Simulation summary

| Formula | Space group | System | Functional | Remark | Result |
|---|---|---|---|---|---|
| alpha-quartz SiO2 | P3221 | C on Si's site next to C on Si's site | r2SCAN | the host may rearrange around C_Si–C_Si(-2); some electrons of C_Si–C_Si(-2) may be the host's own; some electrons of C_Si(-2) may be the host's own; the host may rearrange around C_Si(-2) | binding energy (positive if they attract) (C_Si(-2) + C_Si(0) → C_Si–C_Si(-2)) 1.58 eV |
| monoclinic CaV2O6 | #12 | F(O) center, site 4i at 0.09 0 0.73 | r2SCAN with HSE06 band edges | - | transition level above valence band (+1/0) 2.63 eV; transition level below conduction band (+1/0) 1.88 eV; transition level above valence band (0/-1) 4.43 eV; transition level below conduction band (0/-1) 0.07 eV |
| Na2BeSiO4 | P21/c | Pm on Na's site, site 4e at 0.0 0.21 0.11 | r2SCAN with HSE06 band edges | further charges may be stable | emission width at 300 K (hole capture at charge +1) 0.72 eV |
| monoclinic Sr3Pt2O6(111) slab | #15 | top layer Sr, then Sr and 2 O, from the bulk band edges | HSE06 | - | ionization energy 3.72 eV |
| monoclinic TlSbP2S6 | #4 | H(i) center | r2SCAN+rVV10 with HSE06 band edges | further charges may be stable | transition level above valence band (+3/+1) 0.03 eV; transition level below conduction band (+3/+1) 2.61 eV; transition level above valence band (+1/-1) 1.55 eV; transition level below conduction band (+1/-1) 1.09 eV |
| monoclinic Y5PTe5(001) slab | #12 | top layer half a plane of Te, then Te and Y | r2SCAN+rVV10 | - | surface energy 0.72 J/m2 |
| orthorhombic Tb6CoTe2(011) slab | #26 | top layer Tb, then Tb and 2 Te and, on the other side, top layer 2 Tb, then Te | r2SCAN+rVV10 | - | mean surface energy 0.89 J/m²; mean tensile surface stress averaged over directions -0.4 N/m |
| tetragonal AgHg2GaS4 | #121 | Ga(Hg) center | HSE06 | - | transition level above valence band (+1/0) 1.19 eV; transition level below conduction band (+1/0) 0.00 eV |